Relaxed structures from a DFT study of Si2Cl6 adsorbed on bare In0.5Ga0.5As(110)

They can include metastable forms and reference structures, such as a clean host or a free molecule. Learned potentials proposed many of the starting structures, and made any amorphous part.

A slab (As30Cl6Ga15In15Si2), relaxed in r2SCAN+rVV10 with the first 24 atoms held:
68
Lattice="10.1604 0 0 -0.0606 14.3474 0 0 0 30" pbc="T T F"
As 9.29 2.441 5
As 2.495 7.223 5.001
As 5.863 12.005 5.002
As 2.868 0.101 5.187
As 6.235 4.884 5.186
As 9.6 9.665 5.185
In 0.324 0.246 5.726
In 3.692 5.027 5.726
In 7.057 9.808 5.729
Ga 7.025 2.679 5.833
Ga 0.23 7.46 5.834
Ga 3.598 12.243 5.835
As 5.894 1.146 7.337
In 0.028 3.471 7.277
As 9.26 5.927 7.338
In 3.393 8.253 7.279
As 2.467 10.711 7.339
In 6.761 13.036 7.279
Ga 3.418 1.101 7.382
Ga 6.785 5.884 7.382
Ga -0.008 10.668 7.379
As 2.648 3.445 7.492
As 6.013 8.226 7.495
As 9.381 13.01 7.493
As 5.936 4.771 9.444
As 9.295 9.534 9.419
As 2.49 14.335 9.432
In 6.835 2.313 9.493
As 9.463 2.274 9.54
Ga 3.457 4.692 9.481
As 2.67 7.047 9.525
In 0.041 7.075 9.501
Ga 6.816 9.466 9.485
As 6.047 11.835 9.538
In 3.423 11.886 9.474
Ga 0.014 14.253 9.489
As 9.251 13.044 11.449
As 2.592 3.538 11.483
Ga 0.16 3.572 11.481
As 5.919 8.285 11.462
As 6.042 1.002 11.615
Ga 3.459 8.253 11.551
As 2.632 10.583 11.593
Ga 6.782 13.001 11.619
In 3.413 1.044 11.695
In 6.761 5.804 11.746
As 9.415 5.839 11.681
In 0.005 10.585 11.683
Ga 3.709 12.12 13.114
Ga 0.386 7.394 13.192
In 7.04 9.788 13.245
Ga 6.864 2.516 13.324
As 9.364 2.362 13.435
In 3.506 5.023 13.418
In 0.275 14.302 13.357
As 2.741 7.487 13.747
As 6.032 12.12 13.797
As 6.054 4.675 14.034
As 9.508 9.444 13.988
As 2.773 14.182 13.988
Cl 1.252 4.566 15.038
Cl 6.471 1.197 15.566
Si 9.921 2.89 15.671
Cl 9.055 13.523 15.67
Si 8.451 1.087 16.361
Cl 1.296 1.896 16.673
Cl 8.803 4.267 16.739
Cl 8.137 0.792 18.354

A slab (As30Cl6Ga15In15Si2), relaxed in r2SCAN+rVV10 with the first 24 atoms held:
68
Lattice="10.1604 0 0 -0.0606 14.3474 0 0 0 30" pbc="T T F"
As 9.29 2.441 5
As 2.495 7.223 5.001
As 5.863 12.005 5.002
As 2.868 0.101 5.187
As 6.235 4.884 5.186
As 9.6 9.665 5.185
In 0.324 0.246 5.726
In 3.692 5.027 5.726
In 7.057 9.808 5.729
Ga 7.025 2.679 5.833
Ga 0.23 7.46 5.834
Ga 3.598 12.243 5.835
As 5.894 1.146 7.337
In 0.028 3.471 7.277
As 9.26 5.927 7.338
In 3.393 8.253 7.279
As 2.467 10.711 7.339
In 6.761 13.036 7.279
Ga 3.418 1.101 7.382
Ga 6.785 5.884 7.382
Ga -0.008 10.668 7.379
As 2.648 3.445 7.492
As 6.013 8.226 7.495
As 9.381 13.01 7.493
As 5.929 4.769 9.44
As 9.297 9.546 9.433
As 2.495 14.334 9.436
In 6.846 2.312 9.483
As 9.471 2.273 9.536
Ga 3.443 4.689 9.486
In 0.056 7.088 9.486
As 2.681 7.055 9.536
Ga 6.814 9.469 9.486
As 6.044 11.834 9.534
In 3.419 11.878 9.484
Ga 0.012 14.254 9.485
As 2.541 3.53 11.48
As 5.912 8.303 11.477
As 9.269 13.072 11.471
As 6.057 1.009 11.618
Ga 0.078 3.466 11.585
As 9.444 5.807 11.636
Ga 3.448 8.245 11.587
As 2.647 10.585 11.627
Ga 6.804 13.016 11.59
In 3.435 1.067 11.691
In 6.817 5.844 11.7
In 0.019 10.617 11.694
Ga 7.089 2.592 13.13
Ga 3.708 12.161 13.134
In 0.31 0.224 13.245
Ga 0.35 7.375 13.156
In 7.043 9.82 13.248
In 3.647 5.043 13.274
As 9.437 2.554 13.738
As 2.699 7.409 13.778
As 6.05 12.166 13.787
As 6.131 4.65 13.97
As 9.512 9.432 13.976
As 2.721 14.212 13.97
Cl 2.284 3.478 15.565
Cl 9.788 5.634 15.743
Si 0.739 4.22 16.713
Cl 0.132 0.645 16.913
Cl 7.614 2.661 16.986
Si 9.562 2.449 17.52
Cl 1.621 5.148 18.295
Cl 9.664 2.499 19.554

A slab (As30Cl6Ga15In15Si2), relaxed in r2SCAN+rVV10 with the first 24 atoms held:
68
Lattice="10.1604 0 0 -0.0606 14.3474 0 0 0 30" pbc="T T F"
As 9.29 2.441 5
As 2.495 7.223 5.001
As 5.863 12.005 5.002
As 2.868 0.101 5.187
As 6.235 4.884 5.186
As 9.6 9.665 5.185
In 0.324 0.246 5.726
In 3.692 5.027 5.726
In 7.057 9.808 5.729
Ga 7.025 2.679 5.833
Ga 0.23 7.46 5.834
Ga 3.598 12.243 5.835
As 5.894 1.146 7.337
In 0.028 3.471 7.277
As 9.26 5.927 7.338
In 3.393 8.253 7.279
As 2.467 10.711 7.339
In 6.761 13.036 7.279
Ga 3.418 1.101 7.382
Ga 6.785 5.884 7.382
Ga -0.008 10.668 7.379
As 2.648 3.445 7.492
As 6.013 8.226 7.495
As 9.381 13.01 7.493
As 9.287 9.524 9.408
As 2.498 14.336 9.441
In 6.845 2.317 9.484
As 9.469 2.284 9.531
Ga 3.442 4.675 9.5
As 5.931 4.777 9.455
As 2.664 7.037 9.517
In 0.049 7.062 9.505
Ga 6.8 9.47 9.49
As 6.047 11.835 9.538
In 3.425 11.879 9.486
Ga 0.011 14.282 9.467
As 5.863 8.248 11.441
As 2.525 3.53 11.502
In 0.091 10.76 11.516
As 9.25 13.146 11.457
As 6.068 1.03 11.632
Ga 0.05 3.443 11.609
As 9.467 5.79 11.644
Ga 3.392 8.173 11.591
As 2.682 10.569 11.639
Ga 6.786 13.035 11.589
In 3.442 1.08 11.697
In 6.847 5.808 11.74
Ga 3.667 12.197 13.145
Ga 7.139 2.586 13.164
In 0.289 0.241 13.28
In 3.695 5.018 13.285
In 6.746 9.822 13.263
Ga 0.343 6.95 13.549
As 9.329 9.232 13.459
As 9.475 2.586 13.818
As 2.732 7.377 13.807
As 6.009 12.225 13.805
As 6.157 4.632 14.013
As 2.705 14.24 13.973
Cl 9.692 6.19 15.446
Si 9.615 10.214 15.523
Cl 9.425 12.284 15.462
Cl 6.419 8.48 15.844
Cl 1.244 9.805 16.419
Si 7.873 9.49 16.962
Cl 6.926 11.069 17.826
Cl 8.509 8.21 18.393
